Relaxed structures from a DFT study of the aqueous oxidation of the Si-As bond of SiH2(OH)-AsH2 (a cluster model of arsenic-doped silicon) by ClO⁻; 3 further explicit waters

They can include metastable forms and fragments. Learned potentials proposed many of the starting structures.

The reactants' complex (1 As, 1 Cl, 11 H, 5 O and 1 Si atoms, charge -1, singlet), relaxed in B3LYP-D4 in a continuum of water:
19
pbc="F F F"
O -1.506 -0.636 -0.152
Si -0.771 -1.507 -1.346
As 1.596 -1.388 -1.124
O -0.648 1.743 0.17
Cl -1.907 2.882 0.219
O -0.632 -1.178 2.504
O 1.068 2.168 -1.844
O 0.536 1.381 2.514
H -1.21 0.342 -0.036
H -1.111 -0.976 -2.695
H -1.293 -2.892 -1.238
H 1.813 -2.435 -2.214
H 1.642 -2.413 0.003
H -1.007 -1.112 1.602
H -0.164 -0.32 2.609
H 0.413 2.041 -1.103
H 1.582 1.345 -1.838
H 0.111 1.582 1.629
H 1.489 1.374 2.339

The products' complex (1 As, 1 Cl, 11 H, 5 O and 1 Si atoms, charge -1, singlet), relaxed in B3LYP-D4 in a continuum of water:
19
pbc="F F F"
O -1.871 -1.146 -1.109
Si -0.558 -0.775 -2.024
As -0.586 2.356 -1.688
O 0.153 0.645 -1.584
Cl -1.439 -1.909 1.834
O 1.692 -2.139 1.164
O -0.283 0.968 2.382
O 1.852 0.608 0.608
H -1.736 -1.392 -0.156
H -1.071 -0.681 -3.408
H 0.503 -1.796 -1.888
H -0.934 2.444 -0.201
H 0.761 3.038 -1.476
H 0.736 -2.163 1.382
H 1.846 -1.192 0.944
H -0.867 1.599 1.933
H -0.708 0.09 2.234
H 1.341 0.632 -0.232
H 1.167 0.813 1.285

An intermediate (1 As, 1 Cl, 11 H, 5 O and 1 Si atoms, charge -1, singlet), relaxed in B3LYP-D4 in a continuum of water:
19
pbc="F F F"
O 0.425 2.105 -0.832
Si 1.118 0.462 -0.789
As 0.848 0.344 1.621
O 1.683 -1.349 -0.574
Cl 2.041 -2.179 -2.047
O -2.146 1.843 -0.009
O -0.524 -2.658 0.39
O -2.704 -0.929 -0.164
H 0.916 2.768 -0.323
H 0.054 -0.01 -1.712
H 2.43 0.815 -1.401
H 2.035 -0.547 1.969
H 1.642 1.63 1.845
H -2.154 2.064 0.935
H -1.206 2.002 -0.293
H -0.424 -2.692 1.354
H 0.304 -2.219 0.072
H -1.905 -1.46 0.046
H -2.432 0.012 -0.09
